At the transition-state theory on HSE06-D3(BJ)//r2SCAN+rVV10 level, dicarbonyl(cyclopentadienyl)cobalt adsorbed on methyl-terminated amorphous SiO<sub>2</sub> with residual OH (2.8 Si-CH<sub>3</sub> and 1.4 OH per nm²), a model of SiOCH (lateral cell area: 1.45 nm²) (remark: not checked against measurements; one patch of a glass that a learned potential made; the slab may have a lower form) shows an Arrhenius E<sub>a</sub> for molecular desorption at 250 °C of 0.70 eV, a log10 of the molecular desorption rate constant in s⁻¹ at 150 °C of 9.2, a log10 of the molecular desorption rate constant in s⁻¹ at 250 °C of 10.8, a log10 of the molecular desorption rate constant in s⁻¹ at 350 °C of 11.9 and a log10 of the molecular desorption rate constant in s⁻¹ at 450 °C of 12.6.
At the DFT-r2SCAN level, a Ga atom (bonded to 4 O; 3.96 Å from the defect) at an O vacancy holding one H (charge -1; as H on metal; the missing O was bonded to 1 In and 3 Zn; nearest metals Zn at 1.7 Å, Zn at 1.9 Å, Zn at 2.6 Å, In at 3.1 Å and Ga at 3.3 Å) in a-InGaZnO<sub>4</sub> (remark: not checked against measurements; a learned potential made the glass; metals trap two of the electrons, and in HSE06 such forms are almost never as stable as charge +1; without the cell's charged background, about 0.2 eV higher per unit of positive charge; with the core hole its sign may differ) shows a Ga 1s BE shift (initial state only) vs. mean Ga BE of the defect-free film of -0.30 eV and a defect-induced initial-state shift in the Ga 1s binding energy of the same atom of 0.26 eV.